First-principles data

Q: What does r2SCAN+U give for NiSc2O4 (P4122)?
A: The volume is 11.7 Å³ per atom.

Q: What does r2SCAN give for As$_{4}$TiW (C2/m, monoclinic)?
A: The volume is 17.2 Å³ per atom.